Computed values

- Cs<sub>2</sub>NdP<sub>5</sub>O<sub>15</sub> (010) surface (Cc): DFT-r2SCAN surface formation energy 0.71 J/m2
- Hg<sub>8</sub>In (211) surface (I4/mmm): r2SCAN+rVV10 surface formation energy 0.48 J/m2